RPBE on rescaled r²SCAN geometries (VASP) predicts that Pt on Al's site at the intrinsic stacking fault on (111) in Al (Fm-3m) (remark: not checked against measurements) has a ΔE_seg (site adjacent to the fault plane, nearest position, negative = segregation favored) of 0.054 eV and a minimum segregation energy among sites near the fault, negative if attractive of -0.064 eV.

PBEsol on r²SCAN geometries gives Mg_Ni at the (112) APB in nickel monoaluminide (Pm-3m) (rigid-body shift (1/2)[11-1]) (remark: not checked against measurements) a ΔE_seg (site adjacent to the fault plane, nearest position, negative = segregation favored) of -0.952 eV.

PBEsol on r²SCAN geometries gives Sc on Al's site at the intrinsic stacking fault on (111) in AlAs (F-43m) (charge 0) (remark: not checked against measurements) a ΔE_seg (site adjacent to the fault plane, nearest position, negative = segregation favored) of -0.074 eV.

RPBE on r²SCAN geometries predicts that phosphorus on the ruthenium sublattice at the γus configuration for (10-10) slip by 1/3[-12-10] in ruthenium (P6₃/mmc) (remark: not checked against measurements; the reference site may not be converged) has a ΔE_seg (site adjacent to the fault plane, nearest position, negative = segregation favored) of -0.577 eV and a minimum segregation energy among sites near the fault, negative if attractive of -0.911 eV.

RPBE on r²SCAN geometries gives Mg on Ir's site at the antiphase boundary on (110) in IrAl (Pm-3m) (with a shift of 1/2[1-11], after sliding sideways from the ideal structure) (remark: not checked against measurements) a ΔE_seg (site adjacent to the fault plane, nearest position, negative = segregation favored) of -0.760 eV.

RPBE on r²SCAN geometries predicts that cobalt on the copper sublattice at the γus configuration for (110) slip by 1/2[1-10] in copper (Fm-3m) (remark: not checked against measurements) has a ΔE_seg (site adjacent to the fault plane, nearest position, negative = segregation favored) of 0.093 eV and a minimum segregation energy among sites near the fault, negative if attractive of 0.008 eV.

RPBE on r²SCAN geometries predicts that a Mo vacancy at the (110) unstable stacking fault along the 1/2[1-11] slip path in molybdenum (Im-3m) (remark: not checked against measurements) has a ΔE_seg (site adjacent to the fault plane, nearest position, negative = segregation favored) of -0.668 eV.

DFT (r2SCAN) predicts that Ga-site Zn at an IDB* on the (10-10) plane in gallium nitride (P6₃mc) (q = -1) (remark: not checked against measurements) has a ΔE_seg (site adjacent to the fault plane, nearest position, negative = segregation favored) of -0.061 eV.

r²SCAN (VASP) predicts that P substituting for N at an intrinsic stacking fault (ISF) on (111) in aluminum nitride (F-43m) (q = 0) (remark: not checked against measurements) has a ΔE_seg (site adjacent to the fault plane, nearest position, negative = segregation favored) of 0.238 eV, a minimum segregation energy among sites near the fault, negative if attractive of -0.039 eV and a change in the fault energy per 1% of sites (of the N sites, estimated for a dilute random solution) of 2.7 mJ/m².

HSE06 on r²SCAN geometries (VASP) predicts that interstitial Na atom at an intrinsic stacking fault (ISF) on (111) in gallium phosphide (F-43m) (q = +1) (remark: not checked against measurements; uncertain by about 0.005 eV from the potential step across the fault) has a minimum segregation energy over sites in the planar fault, for the side of the polar fault on which the defect has the lower energy, negative if bound to the fault of -0.554 eV.

DFT (r2SCAN) gives Al substituting for Zn at an intrinsic stacking fault (ISF) on (111) in zinc selenide (F-43m) (q = +1) (remark: not checked against measurements) a dopant segregation energy at the site closest to the fault plane, taken from the side of the polar fault with the lower dopant energy, negative values meaning segregation is favored of -0.003 eV and a dopant segregation energy at the most favorable site near the fault, taken from the side of the polar fault with the lower dopant energy, negative values meaning segregation is favored of -0.009 eV.

HSE06 on r²SCAN geometries (VASP) predicts that substitutional C on the Si site at the I3 (T2) (0001) stacking fault in silicon (P6₃/mmc) (q = 0) (remark: not checked against measurements) has a ΔE_seg (site adjacent to the fault plane, nearest position, negative = segregation favored) of -0.017 eV and a minimum segregation energy among sites near the fault, negative if attractive of -0.045 eV.

r²SCAN+rVV10 on rescaled rev-vdW-DF2 geometries gives the Si-terminated IrSi(011) surface with one Si atom at 1.5 Å depth replaced by Mg (lattice parameters b < a < c) (remark: the same calculation in rev-vdW-DF2 missed its lab check on pure metals; reference state: a whole plane shifted sideways, so it may depend on the slab's size) a segregation energy E_seg with respect to the same type of site at a depth of 4.5 Å (negative if this site is favoured) of 0.07 eV.

PBEsol on r²SCAN geometries predicts that substitutional Mg solute on the Zn site at the (0001) deformation fault (I2) in zinc oxide (P6₃mc) (q = 0) (remark: not checked against measurements) has a ΔE_seg (site adjacent to the fault plane, nearest position, negative = segregation favored) of 0.022 eV and a minimum segregation energy among sites near the fault, negative if attractive of 0.001 eV.

RPBE on r²SCAN geometries gives Zn solute atom at an Nb lattice site, coherent TB on (112), in niobium (Im-3m) (after a lateral shift from the ideal structure) (remark: not checked against measurements; the reference site may not be converged) a ΔE_seg (site adjacent to the fault plane, nearest position, negative = segregation favored) of -0.101 eV.

rev-vdW-DF2 gives one molybdenum atom substituting for nickel in the uppermost plane of the nickel-terminated (100) face of delta-Ni₂Si (lattice parameters b < a < c) (remark: this method missed its lab check on pure metals) a segregation energy E_seg with respect to the same type of site at a depth of 4.4 Å (negative if this site is favoured) of 0.72 eV.

r²SCAN (VASP) predicts that Bi solute atom at an As lattice site, coherent TB on (111), in boron arsenide (F-43m) (twinned by rotation, not reflection, net charge 0) (remark: not checked against measurements) has a ΔE_seg (site adjacent to the fault plane, nearest position, negative = segregation favored) of -0.104 eV and a change in the fault energy per 1% of sites (of the As sites, estimated for a dilute random solution) of -0.4 mJ/m².

RPBE on r²SCAN geometries predicts that Li solute atom at an Rh lattice site, coherent TB on (111), in rhodium (Fm-3m) (remark: not checked against measurements) has a ΔE_seg (site adjacent to the fault plane, nearest position, negative = segregation favored) of -0.115 eV.

r²SCAN+rVV10 on rescaled rev-vdW-DF2 geometries gives Cu in place of one Co atom 3.0 Å below the Co/Si-terminated CoSi(100) surface (remark: the same calculation in rev-vdW-DF2 missed its lab check on pure metals; the slab may have a lower magnetic state) a segregation energy E_seg with respect to the same type of site at a depth of 4.3 Å (negative if this site is favoured) of -0.16 eV.

HSE06 on r²SCAN geometries (VASP) predicts that S substituting for As at an intrinsic stacking fault (ISF) on (111) in gallium arsenide (F-43m) (q = +1) (remark: not checked against measurements; uncertain by about 0.005 eV from the potential step across the fault) has a dopant segregation energy at the site closest to the fault plane, taken from the side of the polar fault with the lower dopant energy, negative values meaning segregation is favored of -0.016 eV.

HSE06 on r²SCAN geometries (VASP) gives carbon occupying the silicon site at a triple Shockley fault with (5,3) stacking on the (0001) plane of silicon carbide (P6₃mc) (4H, Zhdanov sequence towards the Si face, q = 0) (remark: not checked against measurements) a stacking-fault segregation energy (site closest to the fault plane, bulk k-site reference, negative if favorable) of 0.019 eV and an E_seg at the lowest-energy site near the fault (referenced to the cubic site in the bulk, negative means bound) of -0.010 eV.

HSE06 on r²SCAN geometries predicts that P_As at the (110) APB in indium arsenide (F-43m) (with an in-plane translation away from the ideal structure, q = 0) (remark: not checked against measurements) has a ΔE_seg (site adjacent to the fault plane, nearest position, negative = segregation favored) of 0.013 eV and a minimum segregation energy among sites near the fault, negative if attractive of -0.017 eV.

RPBE on r²SCAN geometries predicts that Os on Au's site at the top of the slip by 1/6[11-2] on (111) in Au (Fm-3m) (remark: not checked against measurements; this method finds another magnetic state) has a ΔE_seg (site adjacent to the fault plane, nearest position, negative = segregation favored) of 0.145 eV and a minimum segregation energy among sites near the fault, negative if attractive of 0.010 eV.

HSE06 on r²SCAN geometries (VASP) predicts that Ge on C's site at the intrinsic stacking fault on (111) in C (Fd-3m) (charge 0) (remark: not checked against measurements) has a ΔE_seg (site adjacent to the fault plane, nearest position, negative = segregation favored) of -0.490 eV.

r²SCAN+rVV10 on rescaled rev-vdW-DF2 geometries predicts that substitutional I at the Nb site 0.7 Å below the Si-terminated NbSi₂(10-12) surface (relaxed I position: off-site) (remark: the same calculation in rev-vdW-DF2 missed its lab check on pure metals; a host atom moved far off its site; reference state: a host atom moved far off its site) has a segregation energy E_seg with respect to the same type of site at a depth of 4.1 Å (negative if this site is favoured) of -6.09 eV.

PBEsol on r²SCAN geometries predicts that Zn solute atom at an Ir lattice site, coherent TB on (111), in iridium (Fm-3m) (remark: not checked against measurements) has a ΔE_seg (site adjacent to the fault plane, nearest position, negative = segregation favored) of -0.176 eV.

DFT (r2SCAN) predicts that Y on In's site at the I2 stacking fault on (0001) in InN (P63mc) (charge 0) (remark: not checked against measurements) has a ΔE_seg (site adjacent to the fault plane, nearest position, negative = segregation favored) of 0.066 eV, a minimum segregation energy among sites near the fault, negative if attractive of 0.007 eV and a change in fault energy per 1% of sites, estimated for a dilute random solid solution of 2.7 mJ/m².

DFT (r2SCAN) gives Ag solute atom at an Ta lattice site, coherent TB on (112), in tantalum (Im-3m) (after a lateral shift from the ideal structure) (remark: not checked against measurements) a ΔE_seg (site adjacent to the fault plane, nearest position, negative = segregation favored) of 0.000 eV.

PBEsol on r²SCAN geometries predicts that Sn_Si at the (001) stacking fault in titanium disilicide (Fddd) (1/4[110] shift, indexed in the cell with c > a > b) (remark: not checked against measurements) has a ΔE_seg (site adjacent to the fault plane, nearest position, negative = segregation favored) of -0.100 eV.

RPBE on r²SCAN geometries predicts that S on W's site at the top of the slip by 1/2[1-11] on (110) in W (Im-3m) (remark: not checked against measurements; a lower structure may be missing) has a ΔE_seg (site adjacent to the fault plane, nearest position, negative = segregation favored) of -1.136 eV.

PBEsol on r²SCAN geometries gives substitutional As solute on the Zr site at the (0001) deformation fault (I2) in zirconium (P6₃/mmc) (remark: not checked against measurements) a ΔE_seg (site adjacent to the fault plane, nearest position, negative = segregation favored) of -0.406 eV.

DFT (r2SCAN) predicts that Cd solute atom at an B lattice site, coherent TB on (111), in boron nitride (F-43m) (twinned by rotation, not reflection, net charge -1) (remark: not checked against measurements) has a dopant segregation energy at the site closest to the fault plane, taken from the side of the polar fault with the lower dopant energy, negative values meaning segregation is favored of -0.218 eV and a dopant segregation energy at the most favorable site near the fault, taken from the side of the polar fault with the lower dopant energy, negative values meaning segregation is favored of -0.326 eV.